{"compound": "Si(001)-(2×1) slab with the remaining surface sites passivated by hydrogen", "system": "band of the scissor of GeH2 bonded to two Ge (one mode per cell) at the reacting site after the step Ge2H6(g) → Ge2H5* + H* (at the two atoms of one dimer (bare Ge and bare Ge)), lateral cell size 2.4 nm²", "method": "r²SCAN+rVV10", "remark": "not checked against measurements; the product may have lower forms", "infrared intensity (per cell, field normal to the surface) [km/mol]": 27}
{"compound": "NH₂/NH-terminated amorphous Si₃N₄ (4.3 NH₂/nm², 4.3 NH/nm²)", "system": "band of the symmetric C-H stretch of CH3 bonded to Si (3 modes per cell) at the reacting site after the step N-H* + SiMe3(NMe2) → N-SiMe3* + HNMe2, lateral cell size 1.2 nm²", "method": "DFT-PBEsol", "remark": "not checked against measurements; one small patch, and a learned potential made the glass; the product may have lower forms", "infrared intensity (per cell, field normal to the surface) [km/mol]": 5.4}
{"compound": "amorphous SiO2 with 4.1 OH per nm²", "system": "band of the bend of OH bonded to Si (mixed with the Si-O stretch of OH bonded to Si; motion of the slab's own bonds; the 3rd highest in wavenumber of 3 such; 2 modes per cell) at the reacting site before the step O-H* + SiH3(NiPr2) → O-SiH3* + HNiPr2, 1.5 nm² cell", "method": "r²SCAN+rVV10", "remark": "not checked against measurements; one small patch, and a learned potential made the glass", "infrared intensity (per cell, field normal to the surface) [km/mol]": 81}
{"compound": "bare Mo(110)", "system": "band of the symmetric Mo-C stretch of C bonded to three Mo, O and Ru (mixed with the skeletal bend at C bonded to three Mo, O and Ru; symmetric Ru-C stretch of C bonded to three Mo, O and Ru; the higher in wavenumber of 2 such; one mode per cell) at the reacting site after the step Ru(dmbd)(CO)3 → Ru(dmbd)(CO)2* + CO* (dmbd = 2,3-dimethylbutadiene), 1.1 nm² cell", "method": "rev-vdW-DF2", "remark": "not checked against measurements; the product may have lower forms", "infrared intensity (per cell, field normal to the surface) [km/mol]": 13}